Computed values

According to DFT (PBEsol), Sc2Mo2AlC2Cl (P63/mmc) has a density ρ of 5.53 g cm⁻³, a signed distance to the hull of all other phases (positive above) of 97 meV atom⁻¹ and a density of states at the Fermi level of 0.45 per eV per atom.
According to r2SCAN+rVV10, the (010) surface of Cd14SnTe16 (Cm) has a surface energy per unit area of 0.43 J m-2.
According to r2SCAN meta-GGA, Lu12Zr10GeSiO42 (P1) has an elastic shear modulus of 50 GPa and a Young's modulus of 131 GPa.
According to r2SCAN+rVV10, CuGaGe2P4 (I-4) has a formation enthalpy of -0.24 eV per atom.
At the r2SCAN meta-GGA level, Sr2CaNiCu2 (Cmcm) shows a magnetic moment of 0.00 μB/atom.
At the HSE06 hybrid DFT level, Mg2AlGe2P5 (I-4) shows a computed E_g^dir of 2.16 eV and a computed band gap including spin-orbit coupling of 2.15 eV.
At the r2SCAN meta-GGA level, Ti2Ta2SiB6 (P-6m2) shows a density ρ of 8.30 g cm⁻³, a signed distance to the hull of all other phases (positive above) of 63 meV atom⁻¹, an energy of cohesion of 6.98 eV per atom and a density of states at the Fermi level of 0.33 per eV per atom.
According to r2SCAN meta-GGA, Ba2RhPd (Cm) has a density ρ of 6.71 g cm⁻³, an energy of cohesion of 3.77 eV per atom and a density of states at the Fermi level of 0.32 per eV per atom.